First-principles data

(0001) hcp Ag surface, 11.8-Å-thick slab by PET-OMAD-S (machine-learned potential) => surface energy 1.0 J/m2 [experimental value: Ag (Fm-3m): mean surface energy 1.13 J/m² (solid-vapor)]
HfNbAl6 in C2/m, (010) surface, 5.8 Å film by DFT-PBE => surface energy 1.9 J/m2
Ta2WRu in P4/mmm, (110) surface, 6.7 Å film by MACE-MPA-0 (machine-learned potential) => surface energy 2.7 J/m2
hcp Ru in P63/mmc, (0001) surface, 8.6 Å film by MACE-MPA-0 (machine-learned potential) => surface energy 2.6 J/m2
(1 1 0) B2 FeCo surface in Pm-3m, 4.0-Å-thick slab by EAM (force field) => surface energy 1.8 J/m2
(0 0 1) VTa2C3 surface in Immm, 9.3-Å-thick slab by MACE-MPA-0 (machine-learned potential) => surface energy 2.7 J/m2
CoWP in Pnma, (001) surface, 13.5 Å film by DFT-PBE => surface energy 2.4 J/m2
(11-20) ordered Hg0.5Zn0.5Te surface in P3m1, 8.9-Å-thick slab by PET-MAD-S 1.6 (machine-learned potential) => surface energy 0.2 J/m2
(1 1 0) ZnBaF4 surface in Cmc21, 12.1-Å-thick slab by DFT-r2SCAN (remark: doubtful: it includes the strain energy of another functional's geometry) => surface energy 0.6 J/m2
ZrCu2Cd in Fm-3m, (110) surface, 4.5 Å film by DFT-PBE => surface energy 1.3 J/m2
(0 1 0) ordered TaW0.5Mo1.5 surface in Amm2, 9.2-Å-thick slab by DFT-PBEsol (remark: doubtful: it includes the strain energy of another functional's geometry) => surface energy 3.0 J/m2
(0 1 0) VTiO4 surface in Cmmm, 13.0-Å-thick slab by AM05 (remark: doubtful: it includes the strain energy of another functional's geometry) => surface energy 0.4 J/m2